crystal	space group	case	theory	remark	net magnetization [μB/atom]
PtTiCuAl	P42/mmc	-	HISS	-	0.27
Fr2MoAgBr6	Fm-3m	-	r²SCANh	-	0.30
CmCo2	Fd-3m	same lattice as CmPt2	optB86b-vdW	-	3.01
Mn3Fe2NiAl6	Cmmm	-	LDA	-	0.48
MnFeInGa	Pmmm	-2% isotropic strain within the (010) plane	r²SCAN	-	1.49
RbFeSe2	C2/c	-0.8% isotropic strain within the (010) plane	HSE12s	-	0.00
nickel phosphorus triselenide	C2/m	-	LDA	not the ground state	0.11
Rb2NiBr5	I4mm	on the lattice of Cs2NiBr5	MS1	-	0.12
Mn7S3Te4	Imm2	on the lattice of Zn7S3Te4	BLYP	-	2.29
Mo2Ru3Ni	P-6m2	+4.5% shear strain between [11-20] and [1-100]	GGA-PBEsol	-	0.02
MnCo4Tl2In	Pmmm	-	WC	-	0.75
V6Mo3ZnSn2	Immm	-	r²SCAN	doubtful	0.68